{"formula": "Cs2BaCd2Te4(010)", "sg": "C2/m", "case": "9.4 Å thick film", "xc": "DFT-PBEsol", "ionization energy [eV]": 3.81}
{"formula": "RbUCuS3", "sg": "Cmcm", "case": "Cl atom occupying a S lattice site (Cl_S) (5-fold site), substitution level 1/18", "xc": "DFT-PBEsol", "lattice constant a [Å]": 3.899, "lattice constant b [Å]": 14.48, "lattice constant c [Å]": 10.13, "mean distance from the doped site to its nearest neighbour [Å]": 2.509, "change in volume per atom [%]": 0.314}
{"formula": "Sc4In3N7", "sg": "R3", "case": "Lu atom occupying a Sc lattice site (Lu_Sc) (site 1 of 2), Lu doping level: 12.5%", "xc": "hybrid DFT (HSE06)", "theoretical widest gap near the Fermi level [eV]": 3.012, "theoretical gap between filled and empty levels [eV]": 3.012}
{"formula": "Ge4SiC", "sg": "I-4m2", "case": "Al atom occupying a Ge lattice site (Al_Ge) (next to 2 C and 2 Ge), substitution level 1/20", "xc": "OFR2", "density of states within about 0.4 eV of the Fermi level [states/eV per atom]": 0.138}
{"formula": "Ti7CuAl6", "sg": "P2/m", "case": "Mo atom occupying a Ti lattice site (Mo_Ti) (site 2 of 4), substitution level 1/14", "xc": "DFT (r2SCAN)", "lattice constant a [Å]": 6.858, "lattice constant b [Å]": 2.801, "lattice constant c [Å]": 11.58, "mean distance from the doped site to its 12 nearest neighbours [Å]": 2.806, "change in volume per atom [%]": -0.689}
{"formula": "ZrCo2P2", "case": "(100) slab, roughly 7 angstroms thick, using the ordered phase's crystallographic axes, outermost cobalt atoms replaced by manganese", "xc": "DFT-PBEsol", "work function [eV]": 4.46}
{"formula": "MoAl", "case": "(100) slab, ≈8 Å thick, Al → Ti substitution at the outermost Al sites", "xc": "DFT-PBEsol", "density of states within about 0.2 eV of the Fermi level [states/eV per atom]": 0.847}
{"formula": "Ca2Al3Se6", "sg": "C2/m", "xc": "PET-MAD-S 1.6 (machine-learned potential)", "shear modulus (Hill average) [GPa]": 34.95, "Young's modulus (Hill average) [GPa]": 86.91, "highest zone-centre vibration of the computed cell [cm⁻¹]": 357.1, "Poisson's ratio (Hill average)": 0.243, "longitudinal speed of sound in a polycrystal [km/s]": 4.973, "transverse speed of sound in a polycrystal [km/s]": 2.896}
{"formula": "Cd3STe2", "sg": "P3m1", "case": "neutral vacancy on the S sublattice (V_S) (site 1 of 2), 48-atom supercell, referenced to the pure elements", "xc": "r²SCAN+SOC", "remark": "doubtful: it includes the strain energy of another functional's geometry", "formation energy [eV]": 2.84}
{"formula": "NbSn2Se2S4", "sg": "C2/m", "xc": "HSE06+D3(BJ)", "density of states within about 0.4 eV of the Fermi level [states/eV per atom]": 0.175, "energy of mixing from NbSn2S6 and NbSn2Se6 in the C2/m structure [meV/atom]": 11.90}
{"formula": "MgZn5O6", "sg": "P2", "xc": "DFT-PBEsol", "theoretical widest gap near the Fermi level [eV]": 1.005, "theoretical gap between filled and empty levels [eV]": 1.005}
{"formula": "ScInSi2O7", "sg": "Imma", "xc": "hybrid DFT (HSE06)", "theoretical band gap [eV]": 4.59}
{"formula": "MnCoNiSe3", "sg": "P21/m", "case": "ultrathin sheet, 2-layer", "xc": "PBEsol+DMFT", "largest lasting moment of a d shell in the paramagnet [μB]": 3.387, "largest instantaneous moment of a d shell [μB]": 3.613}
{"formula": "Cd4ZnS5", "sg": "R3m", "xc": "hybrid DFT (HSE06)", "formation energy [eV per atom]": -0.80}
{"formula": "ScTaO4", "sg": "P2/m", "case": "neutral vacancy on the Sc sublattice (V_Sc), 24-atom supercell, referenced to the pure elements", "xc": "HSE06+D3(BJ)", "remark": "doubtful: it includes the strain energy of another functional's geometry", "formation energy [eV]": 15.50}
{"formula": "Ti2MnTe6", "sg": "P-3m1", "case": "neutral interstitial Mn (Mn_i), 36-atom simulation cell", "xc": "PBEsol+DMFT", "largest lasting moment of a d shell in the paramagnet [μB]": 3.803, "largest instantaneous moment of a d shell [μB]": 3.909}
{"formula": "BaSr2FeO5", "case": "(010) slab, thickness t ≈ 12 Å (ordered-cell indices)", "xc": "DFT-PBEsol", "magnetic moment [μB per atom]": 0.44}
{"formula": "In6GaSb7", "sg": "P1", "case": "neutral Ga-on-Sb antisite (Ga_Sb) (site 7 of 7), 28-atom simulation cell", "xc": "DFT (LDA)", "theoretical gap between filled and empty levels [eV]": 0.000}
{"formula": "Zr3N2", "sg": "R-3c", "case": "neutral vacancy on the N sublattice (V_N), 30-atom simulation cell", "xc": "DFT (LDA)", "density of states within about 0.4 eV of the Fermi level [states/eV per atom]": 0.573}
{"formula": "PtOF2", "case": "Se atom occupying a F lattice site (Se_F) (2-fold site) in a sheet, substitution level 1/16", "xc": "SOGGA", "remark": "doubtful", "ionization energy [eV]": 7.10}
{"formula": "ZrTiTe4", "sg": "P2/m", "case": "neutral N interstitial, 48-atom cell, from the pure elements", "xc": "rVV10", "formation energy [eV]": -0.01}
{"formula": "CsHS2O7", "sg": "P-1", "case": "(001) surface, 8.6 Å film", "xc": "HISS+SOC", "remark": "doubtful: it includes the strain energy of another functional's geometry", "surface energy [J/m²]": 0.13}
{"formula": "MgV2HfO6", "sg": "R3", "xc": "PBEsol+DMFT", "largest lasting moment of a d shell in the paramagnet [μB]": 1.938, "largest instantaneous moment of a d shell [μB]": 2.142}
{"formula": "Si9C", "sg": "I-4", "case": "neutral vacancy on the Si sublattice (V_Si) (site 1 of 3), 30-atom simulation cell", "xc": "mBEEF", "theoretical gap between filled and empty levels [eV]": 0.133}